DFT results

Task: estimate the r²SCAN+rVV10 result for BaAs3 in P2_1/c.
Answer: conduction-band effective mass at 17° from the a axis 0.37 mₑ, electron effective mass at 17° from the normal to the ab plane 0.91 mₑ and conduction-band effective mass along b 2.6 mₑ

Task: estimate the r²SCAN result for CaCdO2 in P4/mmm.
Answer: mn* parallel to the (001) plane 0.22 mₑ and electron m* (∥ c) 0.21 mₑ

Q: What does r²SCAN+rVV10 give for C12H11Br4NO2 in P2_1?
A: The effective mass mn* for electrons 6° away from [10−1] is 2.0 mₑ, the conduction-band effective mass along b is 2.2 mₑ and the effective mass mn* for electrons 16° away from [101] is 8.1 mₑ.

Task: estimate the r²SCAN+rVV10 result for C10H10N2O8S2Zn in P-1.
Answer: me* at 2° from b 3.3 mₑ, effective electron mass at 11° to the c direction 28 mₑ and electron effective mass perpendicular to the bc plane 36 mₑ

Task: estimate the r²SCAN result for LiGaO2 in Pna2_1.
Answer: electron m* (∥ c) 0.41 mₑ, electron effective mass along a 0.42 mₑ and conduction-band effective mass along b 0.45 mₑ

Q: What does r²SCAN give for BaSmTcN4 in P2_1/m?
A: The conduction-band effective mass along b is 0.93 mₑ, the effective electron mass at 5° to the c direction is 1.6 mₑ and the me* at 5° from the (100) plane normal is 5.5 mₑ.

Task: estimate the r²SCAN+U result for FeOF in P2_1/c.
Answer: effective mass mn* for electrons 3° away from [101] 2.5 mₑ, effective mass mn* for electrons 4° away from [10−1] 15 mₑ and conduction-band effective mass along b 31 mₑ

Task: estimate the r²SCAN result for Fe2AsP3 in Pm.
Answer: me* at 5° from the (100) plane normal 0.90 mₑ, conduction-band effective mass along b 1.1 mₑ and effective electron mass at 5° to the c direction 2.7 mₑ